First-principles data

Within HSE06 hybrid DFT, Ni substituting for Cu in PtAgCu2 [I4/mmm] (1 in 16) is found to have an energy of substitution of 0.68 eV.